Computed values

[r²SCAN+rVV10] C12H34Cl2N2O2 (P-1, no. 2): unsigned quadrupole coupling constant (QCC) of N = 0.173 MHz, position of the highest-frequency peak in the nitrogen NQR spectrum = 0.139 MHz, main component V_zz of the EFG tensor at Cl = -1.61 ×10²¹ V/m², η_Q(Cl) = 0.17, unsigned quadrupole coupling constant (QCC) of Cl = 3.19 MHz, position of the highest-frequency peak in the chlorine NQR spectrum = 1.60 MHz
[r²SCAN+rVV10] Ca3N (P6_3/mcm, no. 193): unsigned quadrupole coupling constant (QCC) of N = 1.30 MHz, position of the highest-frequency peak in the nitrogen NQR spectrum = 0.972 MHz
[r²SCAN+rVV10] MnCsAs (P4/nmm, no. 129): unsigned quadrupole coupling constant (QCC) of Mn = 20.2 MHz, position of the highest-frequency peak in the manganese NQR spectrum = 6.07 MHz, main component V_zz of the EFG tensor at As = -0.21 ×10²¹ V/m², η_Q(As) = 0.00, unsigned quadrupole coupling constant (QCC) of As = 1.54 MHz, position of the highest-frequency peak in the arsenic NQR spectrum = 0.772 MHz
[DFT-r2SCAN] TcNb2Ta2 (I4/mmm, no. 139): unsigned quadrupole coupling constant (QCC) of Tc = 12.4 MHz, position of the highest-frequency peak in the technetium NQR spectrum = 2.07 MHz